Simulation summary

According to MS0, Ir₂CoNi intermetallic (C2/m, No. 12) has a net magnetic moment μ of 0.67 μB per atom.